{"compound": "monoclinic WP2", "system": "Rh-for-W substitution (Rh_W), 1 out of 12", "method": "hybrid DFT (HSE06)", "near-Fermi-level density of states (DOS, window half-width ≈ 0.4 eV) [states/eV per atom]": 0.172}
{"compound": "CoNiV4Se8", "space_group": "P-1", "method": "DFT-PBEsol", "remark": "doubtful: the average over energy may be far from the value at the Fermi level itself, and can even change the other way", "near-Fermi-level density of states (DOS, window half-width ≈ 0.4 eV) [states/eV per atom]": 0.748}
{"compound": "Nb5Si3", "space_group": "Fmmm", "system": "Hf-for-Nb substitution (Hf_Nb) (4-fold site), 1 out of 20", "method": "r2SCAN+SOC", "near-Fermi-level density of states (DOS, window half-width ≈ 0.4 eV) [states/eV per atom]": 0.357}
{"compound": "Fe5Si3", "space_group": "P63/mcm", "system": "Li substituting for Fe (8-fold site), 5% Li", "method": "hybrid DFT (HSE06)", "near-Fermi-level density of states (DOS, window half-width ≈ 0.4 eV) [states/eV per atom]": 0.238, "spin polarisation near the Fermi level [%]": -24.27, "total magnetic moment per cell [Bohr magnetons]": 39.67, "largest local spin magnetic moment μ_spin [Bohr magnetons]": 2.642}
{"compound": "PtAuAg2", "space_group": "Pmm2", "system": "neutral vacant Ag site (Va_Ag) (next to 6 Ag, 2 Au and 4 Pt), supercell of 32 atoms", "method": "hybrid DFT (HSE06)", "near-Fermi-level density of states (DOS, window half-width ≈ 0.4 eV) [states/eV per atom]": 0.272}
{"compound": "Ag4Al3", "space_group": "R3m", "system": "neutral Ag vacancy (site 4 of 4), 28-atom cell", "method": "DFT-PBEsol", "near-Fermi-level density of states (DOS, window half-width ≈ 0.4 eV) [states/eV per atom]": 0.293}
{"compound": "La2PoTe", "space_group": "P4/mmm", "method": "HSEsol", "near-Fermi-level density of states (DOS, window half-width ≈ 0.4 eV) [states/eV per atom]": 0.624}
{"compound": "MgSc3Au2", "space_group": "Pmc21", "method": "DFT (LDA)", "near-Fermi-level density of states (DOS, window half-width ≈ 0.4 eV) [states/eV per atom]": 0.746}
{"compound": "2H-NbS2", "method": "HSE12s", "near-Fermi-level density of states (DOS, window half-width ≈ 0.4 eV) [states/eV per atom]": 0.625}
{"compound": "MgIr3", "space_group": "I4/mmm", "system": "neutral vacant Mg site (Va_Mg), supercell of 32 atoms", "method": "DFT-PBEsol", "near-Fermi-level density of states (DOS, window half-width ≈ 0.4 eV) [states/eV per atom]": 0.753}
{"compound": "Ca2Zn3GaGe4", "space_group": "C222", "system": "Cd-for-Zn substitution (Cd_Zn) (4-fold site), 1 out of 9", "method": "HISS", "near-Fermi-level density of states (DOS, window half-width ≈ 0.4 eV) [states/eV per atom]": 0.160}
{"compound": "CoPdNi14", "space_group": "Amm2", "system": "neutral vacant Ni site (Va_Ni) (site 4 of 7), supercell of 48 atoms", "method": "DFT (r2SCAN)", "near-Fermi-level density of states (DOS, window half-width ≈ 0.4 eV) [states/eV per atom]": 1.139, "spin polarisation near the Fermi level [%]": -74.17, "largest local spin magnetic moment μ_spin [Bohr magnetons]": 2.043}
{"compound": "La6SnGe", "space_group": "P4/mmm", "system": "neutral La vacancy (next to 8 La and 4 Sn), 32-atom cell", "method": "DFT-PBEsol", "near-Fermi-level density of states (DOS, window half-width ≈ 0.4 eV) [states/eV per atom]": 1.160}
{"compound": "Ta4MoSi3C8", "space_group": "P3m1", "system": "N-for-C substitution (N_C) (site 4 of 8), 1 out of 24", "method": "DFT (r2SCAN)", "near-Fermi-level density of states (DOS, window half-width ≈ 0.4 eV) [states/eV per atom]": 0.414}
{"compound": "6H-BaFeO3", "space_group": "P63/mmc", "system": "neutral O interstitial, 30-atom cell", "method": "DFT-PBEsol", "near-Fermi-level density of states (DOS, window half-width ≈ 0.4 eV) [states/eV per atom]": 0.284, "spin polarisation near the Fermi level [%]": -38.75, "total magnetic moment per cell [Bohr magnetons]": 19.9, "largest local spin magnetic moment μ_spin [Bohr magnetons]": 3.391}
{"compound": "cubic Ti2C", "system": "P-for-C substitution (P_C), 25% P doping", "method": "BEEF-vdW", "near-Fermi-level density of states (DOS, window half-width ≈ 0.4 eV) [states/eV per atom]": 0.794}